Crystal; Space group; Case; Functional; Remark; Result
a-InGaO (In:Ga = 1:1); -; "In atom (with a share of the trapped electrons; neighbours O at 2.15 and 2.26 Å; nearest metal Ga at 2.87 Å; 3.63 Å from the defect) at an O vacancy holding one H (charge -1; as H on metal; the missing O was bonded to 3 In; nearest metals In at 1.6 Å, In at 2.1 Å, Ga at 3.1 Å, In at 3.5 Å and In at 3.6 Å)"; r²SCAN ΔSCF; "not checked against measurements; a learned potential made the glass; it may ionize in a larger cell; metals trap two of the electrons, and in HSE06 such forms are almost never as stable as charge +1; without the cell's charged background, about 0.2 eV higher per unit of positive charge"; core-level In 3d binding-energy shift (relative to its element's mean in the defect-free film) -0.79 eV
amorphous mixed oxide of indium, gallium and zinc in the atomic proportions 2:1:3; -; "In atom (neighbours O at 2.15, 2.15, 2.21 and 2.28 Å; H at 1.75 Å; nearest metal Zn at 2.87 Å; 1.75 Å from the defect) at interstitial H (charge -1; as H on metal; nearest metals In at 1.8 Å, In at 2.5 Å, In at 2.9 Å, In at 3.2 Å and Zn at 3.3 Å)"; r²SCAN ΔSCF; "not checked against measurements; a learned potential made the glass; usually not the lowest form at this charge; without the cell's charged background, about 0.2 eV higher per unit of positive charge"; core-level In 3d binding-energy shift (relative to its element's mean in the defect-free film) -0.09 eV
amorphous mixed oxide of indium, gallium and zinc in the atomic proportions 5:1:3; -; "In atom (neighbours O at 2.11, 2.14, 2.19, 2.19, 2.23 and 2.35 Å; nearest metal Ga at 3.03 Å), pristine, quenched model 1"; r²SCAN ΔSCF; "not checked against measurements; a learned potential made the glass"; core-level In 3d binding-energy shift (relative to its element's mean in the defect-free film) -0.08 eV
amorphous mixed oxide of indium, gallium and zinc in the atomic proportions 2:1:1; -; "In atom (with a share of the trapped electrons; neighbours O at 2.13, 2.22, 2.26 and 2.29 Å; nearest metal In at 2.87 Å; 1.71 Å from the defect) at an O vacancy (charge 0; the missing O was bonded to 3 In; nearest metals In at 1.7 Å, In at 1.9 Å, In at 2.3 Å, In at 3.1 Å and Ga at 3.3 Å)"; LAK ΔSCF on r²SCAN geometries; "not checked against measurements; a learned potential made the glass"; core-level In 3d binding-energy shift (relative to its element's mean in the defect-free film) -0.39 eV
amorphous form of InGaZnO₄; -; "In atom (with a share of the trapped electrons; neighbours O at 2.12, 2.23, 2.25, 2.29 and 2.40 Å; nearest metal Ga at 2.90 Å; 2.04 Å from the defect) at an O vacancy (charge 0; the missing O was bonded to 2 In, 1 Ga and 1 Zn; nearest metals Ga at 1.4 Å, In at 2.0 Å, Zn at 2.5 Å, In at 2.7 Å and Zn at 3.2 Å)"; LAK ΔSCF on r²SCAN geometries; "not checked against measurements; a learned potential made the glass"; core-level In 3d binding-energy shift (relative to its element's mean in the defect-free film) -0.42 eV
amorphous mixed oxide of indium, gallium and zinc in the atomic proportions 1:3:6; -; random atom, defect-free; HSE06 ΔSCF on r²SCAN geometries; "not checked against measurements; a learned potential made the glass"; "core-level In 3d binding-energy shift (relative to its element's mean in the defect-free film, highest of 8 sites) 0.42 eV; scatter (1σ) of the core-level In 3d binding-energy shift (over 8 sites) 0.22 eV; core-level In 3d binding-energy shift (relative to its element's mean in the defect-free film, mean over the 3 sites where it's bonded to 5 O) 0.13 eV; core-level In 3d binding-energy shift (relative to its element's mean in the defect-free film, mean over the 5 sites where it's bonded to 6 O) 0.07 eV; core-level O 1s binding-energy shift (relative to its element's mean in the defect-free film, mean over 32 sites) -0.01 eV; core-level O 1s binding-energy shift (relative to its element's mean in the defect-free film, lowest of 32 sites) -0.98 eV"
overlayer of Al₂O₃ on (001)-oriented InP terminated by indium atoms; -; "In atom (bonded to 4 P at 2.55 to 2.56 Å; 9.4 Å into the InP from the interface) in a stack"; HSE06 ΔSCF; "atoms' shifts narrowly missed their lab check; one small model of the interface"; core-level In 3d binding-energy shift (relative to the mean line inside the InP) 0.00 eV
zincblende InP; -; P vacancy, charge -1, atom: In with 4 P at 2.55 to 2.58 Å, 5.0 Å from the defect; PBEsol ΔSCF on r²SCAN geometries; "such values missed their lab check, which had only other elements; one k-point can split like atoms by about 0.3 eV"; core-level In 3d binding-energy shift (relative to the perfect crystal) -0.29 eV
amorphous mixed oxide of indium, gallium and zinc in the atomic proportions 2:2:1; -; "In atom (with a share of the trapped electrons; neighbours O at 2.16, 2.17, 2.26 and 2.27 Å; nearest metal In at 2.79 Å; 3.98 Å from the defect) at interstitial H (charge -1; as a hydroxyl; nearest metals Zn at 2.4 Å, Zn at 2.5 Å, In at 2.8 Å, In at 2.9 Å and In at 2.9 Å)"; LAK ΔSCF on r²SCAN geometries; "not checked against measurements; a learned potential made the glass; metals trap two of the electrons, and in HSE06 such forms are almost never as stable as charge +1; includes a lasting rearrangement of the glass; without the cell's charged background, about 0.2 eV higher per unit of positive charge"; core-level In 3d binding-energy shift (relative to its element's mean in the defect-free film) -0.46 eV
a-InGaO (In:Ga = 2:1); -; "In atom (neighbours O at 2.06, 2.18, 2.21, 2.34 and 2.52 Å; H at 1.76 Å; nearest metal Ga at 3.25 Å; 1.76 Å from the defect) at interstitial H (charge -1; as H on metal; nearest metals In at 1.8 Å, In at 2.2 Å, Ga at 2.3 Å, In at 2.6 Å and Ga at 3.5 Å)"; r²SCAN ΔSCF; "not checked against measurements; a learned potential made the glass; usually not the lowest form at this charge; without the cell's charged background, about 0.2 eV higher per unit of positive charge"; core-level In 3d binding-energy shift (relative to its element's mean in the defect-free film) -0.06 eV
amorphous mixed oxide of indium, gallium and zinc in the atomic proportions 10:1:1; -; "In atom (with a share of the trapped electrons; neighbours O at 2.07, 2.13 and 2.13 Å; H at 2.34 Å; nearest metal In at 2.97 Å; 1.66 Å from the defect) at an O vacancy holding one H (charge -1; as H on metal; the missing O was bonded to 3 In and 1 Zn; nearest metals In at 1.7 Å, In at 2.0 Å, In at 2.3 Å, In at 3.5 Å and In at 3.9 Å)"; r²SCAN ΔSCF; "not checked against measurements; a learned potential made the glass; it may ionize in a larger cell; metals trap two of the electrons, and in HSE06 such forms are almost never as stable as charge +1; without the cell's charged background, about 0.2 eV higher per unit of positive charge"; core-level In 3d binding-energy shift (relative to its element's mean in the defect-free film) -0.25 eV
amorphous mixed oxide of indium, gallium and zinc in the atomic proportions 1:1:2; -; "In atom (with a share of the trapped electrons; neighbours O at 2.10, 2.15, 2.19 and 2.31 Å; nearest metal In at 2.80 Å; 2.64 Å from the defect) at interstitial H (charge -1; as a hydroxyl; nearest metals Ga at 2.4 Å, In at 2.6 Å, Zn at 2.9 Å, Ga at 3.1 Å and Ga at 3.3 Å)"; r²SCAN ΔSCF; "not checked against measurements; a learned potential made the glass; metals trap two of the electrons, and in HSE06 such forms are almost never as stable as charge +1; includes a lasting rearrangement of the glass; without the cell's charged background, about 0.2 eV higher per unit of positive charge"; core-level In 3d binding-energy shift (relative to its element's mean in the defect-free film) -0.40 eV
amorphous mixed oxide of indium, gallium and zinc in the atomic proportions 3:1:2; -; "In atom (with a share of the trapped electrons; neighbours O at 2.08, 2.11, 2.24 and 2.27 Å; nearest metal In at 2.81 Å; 5.21 Å from the defect) at interstitial H (charge -1; as a hydroxyl; nearest metals In at 2.6 Å, In at 2.6 Å, Ga at 2.7 Å, Zn at 2.8 Å and In at 3.1 Å)"; HSE06 ΔSCF on r²SCAN geometries; "not checked against measurements; a learned potential made the glass; it may ionize in a larger cell; metals trap two of the electrons, and in HSE06 such forms are almost never as stable as charge +1; without the cell's charged background, about 0.2 eV higher per unit of positive charge"; core-level In 3d binding-energy shift (relative to its element's mean in the defect-free film) -0.34 eV
amorphous mixed oxide of indium, gallium and zinc in the atomic proportions 4:1:1; -; "In atom (with a share of the trapped electrons; neighbours O at 2.10, 2.15, 2.18 and 2.33 Å; nearest metal In at 3.04 Å; 5.82 Å from the defect) at interstitial H (charge -1; as a hydroxyl; nearest metals Ga at 2.4 Å, In at 2.6 Å, In at 2.7 Å, In at 2.8 Å and In at 3.2 Å)"; LAK ΔSCF on r²SCAN geometries; "not checked against measurements; a learned potential made the glass; metals trap two of the electrons, and in HSE06 such forms are almost never as stable as charge +1; includes a lasting rearrangement of the glass; without the cell's charged background, about 0.2 eV higher per unit of positive charge"; core-level In 3d binding-energy shift (relative to its element's mean in the defect-free film) -0.51 eV
bixbyite In₂O₃; Ia3̄, cubic; Bi atom occupying an In lattice site, charge +2, on the In site with 6 O at 2.18 Å, atom: In with 6 O at 2.10 to 2.30 Å, 3.4 Å from the defect; HSE06 ΔSCF on r²SCAN geometries; such values missed their lab check, which had only other elements; "core-level In 3d binding-energy shift (relative to the same site in the perfect crystal) 0.86 eV; core-level In 3d binding-energy shift (relative to the mean over In's sites in the perfect crystal) 0.87 eV"
amorphous In-Ga oxide (In:Ga = 3:1); -; "In atom (neighbours O at 2.07, 2.10, 2.14, 2.22 and 2.29 Å; nearest metal Ga at 3.03 Å), defect-free, quenched sample 2"; r²SCAN ΔSCF; "not checked against measurements; a learned potential made the glass"; core-level In 3d binding-energy shift (relative to its element's mean in the defect-free film) -0.13 eV
a-InZnO (In:Zn = 1:1); -; "In atom (neighbours O at 2.08, 2.09, 2.11, 2.13 and 2.16 Å; nearest metal Zn at 3.12 Å; 2.65 Å from the defect) at interstitial H (charge +1; as a hydroxyl; nearest metals Zn at 2.4 Å, In at 2.5 Å, Zn at 2.6 Å, In at 2.7 Å and Zn at 2.7 Å)"; LAK ΔSCF on r²SCAN geometries; "not checked against measurements; a learned potential made the glass; includes a lasting rearrangement of the glass; without the cell's charged background, about 0.2 eV higher per unit of positive charge"; core-level In 3d binding-energy shift (relative to its element's mean in the defect-free film) 0.16 eV
amorphous mixed oxide of indium, gallium and zinc in the atomic proportions 5:1:6; -; "In atom (with a share of the trapped electrons; neighbours O at 2.12, 2.14 and 2.25 Å; nearest metal In at 2.98 Å; 2.99 Å from the defect) at an O vacancy holding one H (charge -1; as H on metal; the missing O was bonded to 1 In, 1 Ga and 1 Zn; nearest metals Ga at 1.8 Å, Zn at 2.1 Å, In at 2.7 Å, In at 3.0 Å and Zn at 3.0 Å)"; HSE06 ΔSCF on r²SCAN geometries; "not checked against measurements; a learned potential made the glass; it may ionize in a larger cell; metals trap two of the electrons, and in HSE06 such forms are almost never as stable as charge +1; includes a lasting rearrangement of the glass; without the cell's charged background, about 0.2 eV higher per unit of positive charge"; core-level In 3d binding-energy shift (relative to its element's mean in the defect-free film) -0.38 eV
amorphous mixed oxide of indium, gallium and zinc in the atomic proportions 3:2:1; -; nearest metal to an H on metal at an O vacancy holding one H (charge +1); LAK ΔSCF on r²SCAN geometries; "not checked against measurements; a learned potential made the glass; without the cell's charged background, about 0.2 eV higher per unit of positive charge; some sites include a lasting rearrangement of the glass"; "core-level In 3d binding-energy shift (relative to its element's mean in the defect-free film, mean over 5 sites where that is In) 0.19 eV; core-level In 3d binding-energy shift (relative to its element's mean in the defect-free film, lowest of 5 sites where that is In) -0.02 eV; core-level In 3d binding-energy shift (relative to its element's mean in the defect-free film, highest of 5 sites where that is In) 0.82 eV"
amorphous mixed oxide of indium, gallium and zinc in the atomic proportions 4:2:3; -; "In atom (with a share of the trapped electrons; neighbours O at 2.11, 2.13, 2.21 and 2.25 Å; nearest metal Zn at 2.74 Å; 2.8 Å from the defect) at interstitial H (charge -1; as a hydroxyl; nearest metals Zn at 2.3 Å, Ga at 2.5 Å, Zn at 2.6 Å, In at 2.8 Å and Zn at 2.9 Å)"; LAK ΔSCF on r²SCAN geometries; "not checked against measurements; a learned potential made the glass; it may ionize in a larger cell; metals trap two of the electrons, and in HSE06 such forms are almost never as stable as charge +1; includes a lasting rearrangement of the glass; without the cell's charged background, about 0.2 eV higher per unit of positive charge"; core-level In 3d binding-energy shift (relative to its element's mean in the defect-free film) -1.06 eV
amorphous InGaZnO₄ with an amorphous HfO₂ overlayer; -; "In atom (bonded to 6 O at 2.11 to 2.33 Å; 4.5 Å into the amorphous InGaZnO4 from the interface) in a stack"; r²SCAN ΔSCF on HSE06 geometries; "atoms' shifts narrowly missed their lab check; one small model of the interface"; core-level In 3d binding-energy shift (relative to the mean line inside the amorphous InGaZnO4) -0.12 eV
amorphous mixed oxide of indium, gallium and zinc in the atomic proportions 3:1:1; -; "In atom (with a share of the trapped electrons; neighbours O at 2.13, 2.18 and 2.34 Å; nearest metal Zn at 2.61 Å; 2.87 Å from the defect) at interstitial H (charge -1; as a hydroxyl; nearest metals In at 2.7 Å, In at 2.8 Å, In at 2.9 Å, Ga at 2.9 Å and Zn at 3.1 Å)"; HSE06 ΔSCF on r²SCAN geometries; "not checked against measurements; a learned potential made the glass; it may ionize in a larger cell; metals trap two of the electrons, and in HSE06 such forms are almost never as stable as charge +1; includes a lasting rearrangement of the glass; without the cell's charged background, about 0.2 eV higher per unit of positive charge"; core-level In 3d binding-energy shift (relative to its element's mean in the defect-free film) -0.77 eV
pseudomorphic In0.5Ga0.5As on InP(001); -; "In atom (bonded to 4 As at 2.62 Å; 8.1 Å into the In0.5Ga0.5As from the interface) in a stack"; r²SCAN ΔSCF on HSE06 geometries; "atoms' shifts narrowly missed their lab check; one small model of the interface; the alloy is an ordered stand-in"; core-level In 3d binding-energy shift (relative to the mean line inside the In0.5Ga0.5As) -0.01 eV
CuAu-type InGaAs₂; -; Ti atom occupying a Ga lattice site, In and Ga in alternate (001) planes (the real alloy is mostly random), charge +1, atom: In with 4 As at 2.62 to 2.67 Å, 4.2 Å from the defect; r²SCAN ΔSCF; "such values missed their lab check, which had only other elements; one k-point can split like atoms by about 0.3 eV"; "core-level In 3d binding-energy shift (relative to the perfect crystal) 0.24 eV; initial-state part of the In 3d shift (relative to the perfect crystal) 0.25 eV; final-state (screening) part of the In 3d shift (relative to the perfect crystal) -0.01 eV"